amorphous In-Ga oxide (In:Ga = 1:5), Ga atom (bonded to 4 O; 3.76 Å from the defect) at an O vacancy holding one H (charge -1; as H on metal; the missing O was bonded to 3 Ga; nearest metals Ga at 1.4 Å, Ga at 1.9 Å, Ga at 2.0 Å, Ga at 3.2 Å and Ga at 3.5 Å)
functional: HSE06 on r2SCAN geometries
remark: such values missed their lab check; a learned potential made the glass; metals trap two of the electrons, and in HSE06 such forms are almost never as stable as charge +1
nuclear quadrupole coupling constant C_Q of ⁷¹Ga: 30.5 MHz

amorphous In-Ga oxide (In:Ga = 1:2), Ga atom (neighbours O at 1.83, 1.85, 1.89 and 1.91 Å; nearest metal Ga at 3.04 Å; 3.76 Å from the defect) at an O vacancy (charge +2; the missing O was bonded to 1 In and 2 Ga; nearest metals In at 2.1 Å, Ga at 2.2 Å, Ga at 2.4 Å, Ga at 3.0 Å and Ga at 3.7 Å)
functional: r²SCAN
remark: such values missed their lab check; a learned potential made the glass; includes a lasting rearrangement of the glass
nuclear quadrupole coupling constant C_Q of ⁷¹Ga: 24.7 MHz
EFG asymmetry parameter η: 0.33

a-GaZnO (Ga:Zn = 1:1), Ga atom (bonded to 4 O at 1.84 to 1.90 Å), defect-free, melt-quenched sample 6
functional: HSE06 on r2SCAN geometries
remark: such values missed their lab check; a learned potential made the glass
nuclear quadrupole coupling constant C_Q of ⁷¹Ga: -15.4 MHz

amorphous InGaZnO4 (cooled at 3 K/ps), Ga atom (bonded to 4 O; 3.30 Å from the defect) at an O vacancy (charge 0; the missing O was bonded to 1 In, 1 Ga and 1 Zn; nearest metals Zn at 1.5 Å, In at 1.6 Å, Ga at 2.6 Å, Ga at 3.3 Å and In at 3.7 Å)
functional: r²SCAN
remark: such values missed their lab check; a learned potential made the glass
nuclear quadrupole coupling constant C_Q of ⁷¹Ga: 23.6 MHz
EFG asymmetry parameter η: 0.39

amorphous oxide with a metal composition of In:Ga:Zn = 1:3:2, Ga atom (bonded to 4 O; 3.55 Å from the defect) at interstitial H (charge -1; as a hydroxyl; nearest metals Zn at 2.4 Å, Zn at 2.4 Å, Zn at 2.4 Å, Ga at 2.6 Å and In at 2.7 Å)
functional: HSE06 on r2SCAN geometries
remark: such values missed their lab check; a learned potential made the glass; metals trap two of the electrons, and in HSE06 such forms are almost never as stable as charge +1; includes a lasting rearrangement of the glass
nuclear quadrupole coupling constant C_Q of ⁷¹Ga: -21.9 MHz

a-GaZnO (Ga:Zn = 5:1), Ga atom (bonded to 4 O; 3.92 Å from the defect) at interstitial H (charge -1; as a hydroxyl; nearest metals Ga at 2.2 Å, Zn at 2.5 Å, Ga at 2.5 Å, Ga at 2.7 Å and Ga at 3.1 Å)
functional: LAK on r2SCAN geometries
remark: such values missed their lab check; a learned potential made the glass; metals trap two of the electrons; includes a lasting rearrangement of the glass
nuclear quadrupole coupling constant C_Q of ⁷¹Ga: -16.6 MHz

amorphous Ga2O3, Ga atom (bonded to 4 O at 1.79 to 1.93 Å) (the lower in coupling of 2 such), defect-free, quenched sample 6
functional: r²SCAN
remark: such values missed their lab check; a learned potential made the glass
nuclear quadrupole coupling constant C_Q of ⁷¹Ga: -30.1 MHz
EFG asymmetry parameter η: 0.41

amorphous oxide with a metal composition of In:Ga:Zn = 4:1:1, Ga atom (bonded to 5 O; 2.38 Å from the defect) at an O vacancy holding two H (charge +2; as one H on metal and a hydroxyl; the missing O was bonded to 3 In; nearest metals In at 2.1 Å, In at 2.1 Å, In at 2.2 Å, In at 3.0 Å and In at 3.5 Å)
functional: HSE06 on r2SCAN geometries
remark: such values missed their lab check; a learned potential made the glass; the structure isn't a minimum in HSE06
nuclear quadrupole coupling constant C_Q of ⁷¹Ga: 12.8 MHz

a-GaZnO (Ga:Zn = 2:1), Ga atom (with a share of the trapped electrons; neighbours O at 1.90, 1.92 and 1.93 Å; nearest metal Ga at 2.42 Å; 1.61 Å from the defect) at an O vacancy with one H 3.6 Å away (charge -1; as H on metal; the missing O was bonded to 2 Ga and 1 Zn; the metals nearest to the vacant site are Ga at 1.5 Å, Ga at 1.6 Å, Zn at 2.1 Å, Ga at 3.2 Å and Ga at 3.2 Å)
functional: r²SCAN
remark: such values missed their lab check; a learned potential made the glass; metals trap two of the electrons; includes a lasting rearrangement of the glass
nuclear quadrupole coupling constant C_Q of ⁷¹Ga: -23.9 MHz
EFG asymmetry parameter η: 0.52

a-InGaO (In:Ga = 1:1), Ga atom (bonded to 5 O at 1.80 to 2.10 Å), defect-free, melt-quenched sample 5
functional: r²SCAN
remark: such values missed their lab check; a learned potential made the glass
nuclear quadrupole coupling constant C_Q of ⁷¹Ga: -11.4 MHz
EFG asymmetry parameter η: 0.75

amorphous oxide with a metal composition of In:Ga:Zn = 1:4:1, Ga atom (bonded to 4 O; to 5 O without the defect; 2.58 Å from the defect) at an O vacancy (charge 0; the missing O was bonded to 3 Ga; nearest metals Ga at 1.5 Å, Ga at 1.6 Å, Ga at 2.6 Å, Ga at 3.5 Å and Zn at 3.5 Å)
functional: LAK on r2SCAN geometries
remark: such values missed their lab check; a learned potential made the glass
nuclear quadrupole coupling constant C_Q of ⁷¹Ga: 39.3 MHz

amorphous In-Ga oxide (In:Ga = 2:1), Ga atom (bonded to 5 O; 3.13 Å from the defect) at interstitial H (charge +1; as a hydroxyl; nearest metals In at 2.4 Å, In at 2.4 Å, In at 3.0 Å, Ga at 3.1 Å and Ga at 3.1 Å)
functional: HSE06 on r2SCAN geometries
remark: such values missed their lab check; a learned potential made the glass
nuclear quadrupole coupling constant C_Q of ⁷¹Ga: -18.5 MHz

amorphous oxide with a metal composition of In:Ga:Zn = 3:2:1, Ga atom (bonded to 4 O; 2.43 Å from the defect) at interstitial H (charge +1; as a hydroxyl; nearest metals Ga at 2.2 Å, Ga at 2.4 Å, Zn at 2.5 Å, In at 3.0 Å and In at 3.0 Å)
functional: HSE06 on r2SCAN geometries
remark: such values missed their lab check; a learned potential made the glass
nuclear quadrupole coupling constant C_Q of ⁷¹Ga: 14.6 MHz

amorphous In-Ga-Zn oxide (In:Ga:Zn = 10:1:1), Ga atom (with a share of the trapped electrons; neighbours O at 1.87, 1.88 and 1.89 Å; nearest metal In at 2.76 Å; 1.61 Å from the defect) at an O vacancy with one H 2.5 Å away (charge -1; as H on metal; the missing O was bonded to 2 In and 1 Ga; the metals nearest to the vacant site are In at 1.4 Å, Ga at 1.6 Å, In at 2.2 Å, In at 3.2 Å and In at 3.5 Å)
functional: HSE06 on r2SCAN geometries
remark: such values missed their lab check; a learned potential made the glass; metals trap two of the electrons, and in HSE06 such forms are almost never as stable as charge +1
nuclear quadrupole coupling constant C_Q of ⁷¹Ga: -14.5 MHz
EFG asymmetry parameter η: 0.56

amorphous oxide with a metal composition of In:Ga:Zn = 2:3:1, Ga atom (bonded to 4 O; 2.51 Å from the defect) at interstitial H (charge -1; as H on metal; nearest metals Ga at 1.7 Å, Zn at 1.7 Å, Ga at 2.5 Å, In at 3.5 Å and In at 3.6 Å)
functional: HSE06 on r2SCAN geometries
remark: such values missed their lab check; a learned potential made the glass; usually not the lowest form at this charge; includes a lasting rearrangement of the glass
nuclear quadrupole coupling constant C_Q of ⁷¹Ga: -23.6 MHz

amorphous In-Ga oxide (In:Ga = 3:1), Ga atom (bonded to 4 O; 3.39 Å from the defect) at interstitial H (charge -1; as H on metal; nearest metals Ga at 1.6 Å, In at 2.3 Å, In at 3.0 Å, Ga at 3.4 Å and In at 3.5 Å)
functional: r²SCAN
remark: such values missed their lab check; a learned potential made the glass; usually not the lowest form at this charge; includes a lasting rearrangement of the glass
nuclear quadrupole coupling constant C_Q of ⁷¹Ga: -11.2 MHz
EFG asymmetry parameter η: 0.39

a-GaZnO (Ga:Zn = 1:5), Ga atom (bonded to 4 O at 1.81 to 1.90 Å), defect-free, melt-quenched sample 7
functional: HSE06 on r2SCAN geometries
remark: such values missed their lab check; a learned potential made the glass
nuclear quadrupole coupling constant C_Q of ⁷¹Ga: -10.3 MHz

amorphous In-Ga-Zn oxide (In:Ga:Zn = 1:2:1), Ga atom (bonded to 5 O; 3.42 Å from the defect) at interstitial H (charge +1; as a hydroxyl; nearest metals Ga at 2.3 Å, In at 2.6 Å, Ga at 2.8 Å, Ga at 2.8 Å and Ga at 2.9 Å)
functional: LAK on r2SCAN geometries
remark: such values missed their lab check; a learned potential made the glass
nuclear quadrupole coupling constant C_Q of ⁷¹Ga: -15.4 MHz

a-GaZnO (Ga:Zn = 1:2), Ga atom (bonded to 4 O at 1.83 to 1.92 Å), defect-free, melt-quenched sample 7
functional: HSE06 on r2SCAN geometries
remark: such values missed their lab check; a learned potential made the glass
nuclear quadrupole coupling constant C_Q of ⁷¹Ga: 16.8 MHz

amorphous oxide with a metal composition of In:Ga:Zn = 2:1:3, Ga atom (bonded to 4 O; 3.85 Å from the defect) at an O vacancy (charge 0; the missing O was bonded to 2 In and 1 Zn; nearest metals In at 2.0 Å, Zn at 2.3 Å, In at 2.6 Å, Zn at 2.6 Å and In at 3.0 Å)
functional: LAK on r2SCAN geometries
remark: such values missed their lab check; a learned potential made the glass; it may ionize in a larger cell
nuclear quadrupole coupling constant C_Q of ⁷¹Ga: 17.9 MHz